The metal atom (of those within 4 Å) whose 1s level changes most at an O vacancy (charge +2) in a-InGaZnO₄ (cooling rate 270 K/ps) was studied in r²SCAN ΔSCF (remark: not checked against measurements; a learned potential made the glass; without the cell's charged background, about 0.2 eV higher per unit of positive charge; most sites include a lasting rearrangement of the glass), where its average Ga 2p binding energy shift for 8 sites occupied by Ga, with respect to the Ga average in the defect-free film equals 0.75 eV, its Ga 2p XPS binding-energy shift from the element's average in the defect-free film (lowest of 8 sites occupied by Ga) equals 0.33 eV, its ΔBE(Ga 2p) relative to the Ga mean in the defect-free film (max of 8 Ga sites) equals 1.38 eV, its average Zn 2p binding energy shift for 11 sites occupied by Zn, with respect to the Zn average in the defect-free film equals 0.48 eV, its Zn 2p XPS binding-energy shift from the element's average in the defect-free film (lowest of 11 sites occupied by Zn) equals -0.32 eV and its ΔBE(Zn 2p) relative to the Zn mean in the defect-free film (max of 11 Zn sites) equals 0.91 eV.